crystal; space group; case; expt.; theory; remark; result
cubic VRhSb; F4̄3m; (1 1 0) facet, 10.6 Å thick film; -; DFT-PBEsol; -; total magnetic moment per atom 0.33 μB/atom
monoclinic Mo₃Al₈; C2/m; Ti-on-Mo substitution (12-fold site), 1/9 substitution; -; DFT-PBEsol; -; density of states N(E) averaged over approximately EF ± 0.4 eV 0.356 states/eV per atom
tetragonal Ag₃InAl₂Se₆; I4̄; Cd-on-Al substitution (site 3 of 3), 1/4 substitution; -; DFT (r2SCAN); -; "a 6.032 Å; length of lattice vector c 34.60 Å; ⟨d⟩ from the doped site to its 4 NNs 2.637 Å; change in average atomic volume 1.872 %"
orthorhombic SrCaSe₂S₂; Pnc2; -; -; DFT (r2SCAN); -; formation energy -1.55 eV atom⁻¹
monoclinic PbSnS₂; P2₁/c; 2D form, 3L; -; rVV10; -; IP 4.65 eV
rhombohedral Mn₂InTaO₆; R3; -; -; vdW-DF-C09; -; largest single-site spin moment (m_max) 4.450 μB
monoclinic FeRuP₂; C2; -; -; DFT (r2SCAN); -; bulk elastic modulus 212 GPa
triclinic ScSeS; P1̄; (1 0 0) facet, 14.9 Å thick film; -; DFT-PBEsol; -; IP 4.63 eV
tetragonal Na₂InGaSe₄; I4̄; (1 0 0) facet, 13.4 Å thick film; -; BEEF-vdW; -; electron affinity χ 4.32 eV
C-type Gd₂O₃; -; Cd-on-Gd substitution (site 2 of 2), 1/16 substitution; undoped Gd2O3 (cubic, Ia-3): band gap 5.4 eV; HISS; -; "computed maximum gap around the Fermi energy 4.950 eV; net spin magnetisation per cell 104 μB; largest single-site spin moment (m_max) 6.923 μB"
HfPd3Te7Se; P3m1; S substituting for Te (site 2 of 7), 1 in 21; -; hybrid DFT (HSE06); doubtful: it includes the strain energy of another functional's geometry; energy of substitution 0.44 eV
orthorhombic In₂Al; Fddd; (0 1 0) facet, 7.2 Å thick film; -; vdW-DF; -; WF 3.87 eV
tetragonal Fe₇Co; I4/mmm; (1 0 0) facet, 9.9 Å thick film; -; hybrid DFT (HSE06); doubtful: it includes the strain energy of another functional's geometry; specific surface energy 2.25 J m⁻²
monoclinic Ag₄Cu; C2/c; (0 0 1) facet, 9.2 Å thick film; -; DFT-PBEsol; -; density of states N(E) averaged over approximately EF ± 0.2 eV 0.315 states/eV per atom
hexagonal HfTaPd₆; P6₃/mmc; neutral antisite Pd on the Ta sublattice, 48-atom host supercell; -; HSE12; -; density of states N(E) averaged over approximately EF ± 0.4 eV 0.175 states/eV per atom
triclinic YCu₃P₂; P1̄; -; -; DFT (r2SCAN); doubtful: this method may have relaxed the cell to another structure than the given one; density of states N(E) averaged over approximately EF ± 0.4 eV 0.155 states/eV per atom